Calculated properties

A neutral Nb vacancy (site 1 of 2) in Hf2Nb2WC5 in R3m (40-atom cell, from the pure elements) was studied in r²SCAN, where its defect formation enthalpy ΔH_f equals 5.52 eV.
Zr2Ti4MoN7 in C2/m, #12 was studied in HSE, where its calculated band gap E_g equals 0.00 eV.
Within r²SCAN+rVV10, a (110) slab of CaIr2Sn2 in P4/nmm, #129 (film thickness 4.4 Å) (remark: doubtful) is found to have a D(E) averaged from about 0.2 eV below to about 0.2 eV above E_F of 0.426 states/eV per atom.
Within r²SCAN+rVV10, a (11-20) slab of Co2Cu3Al2 in R3m, #160 (film thickness 6.5 Å) is found to have a net spin moment of 0.53 μB per atom.
A (110) slab of BaCaCdPAs in Cmc2_1, #36 (film thickness 12.7 Å) was studied in HSE, where its ionization potential equals 3.22 eV.
Within r²SCAN+D3(BJ), a neutral S-on-Pt antisite in HfPtS4 in P-3m1 (24-atom cell) is found to have a mean outward displacement of first-shell atoms from the defect site of 0.069 angstrom and a maximum host-atom displacement of 0.071 angstrom.
InAl4P2As3 in Cm, #8 was studied in HSE, where its calculated band gap E_g equals 2.12 eV.
Within HSE, a neutral Te-on-Zn antisite (next to 1 S, 1 Se and 2 Te) in Zn8SSeTe6 in Pmm2, #25 (32-atom host supercell) is found to have a calculated maximum gap around the Fermi energy of 1.200 eV and a calculated HOMO-LUMO energy gap ΔE_HL of 0.072 eV.
Mg2Zn5O7 in Imm2, #44 was studied in M06-SX, where its calculated maximum gap around the Fermi energy equals 3.141 eV and its calculated HOMO-LUMO energy gap ΔE_HL equals 3.141 eV.
Within r²SCAN+D3(BJ), substitutional Se on the S site (3-fold site) in stibnite Sb2S3 in Pnma, #62 (1 of 24 replaced) is found to have an energy of substitution of 0.19 eV.
A neutral P-on-As antisite (site 2 of 5) in In4Al4P3As5 in Cm, #8 (32-site supercell, all Δμ = 0 relative to the elemental phases) was studied in MS0 (remark: doubtful: it includes the strain energy of another functional's geometry), where its defect formation enthalpy ΔH_f equals -0.14 eV.
Within HISS, a sheet of LaH2Cl in R-3m, #166 (3 ML) is found to have an ionization potential of 7.01 eV.
Within GGA-PBEsol, Zr2V3Ir in R-3m, #166 is found to have a ΔE_f of -0.44 eV per atom.
Within SOGGA, Ag substituting for Mg in MgSc2Au in P4/mmm (25% Ag) is found to have a D(E) averaged from about 0.4 eV below to about 0.4 eV above E_F of 0.789 states/eV per atom.
Within HSE, Pb4Bi2IBr in P2/m (remark: doubtful: it includes the strain energy of another functional's geometry) is found to have an E_mix (ref. Pb2BiI and Pb2BiBr, both R-3m) of 4.044 meV per atom.
A neutral O monovacancy (site 2 of 6) in SrTaNO2 in Pm, #6 (30-atom host supercell) was studied in MS1, where its total spin moment per cell equals 0.001 μB and its maximum local spin moment equals 0.000 μB.